Computed values

Al5As3Sb2 (R3m); rev-vdW-DF2; theoretical electronic band gap 0.58 eV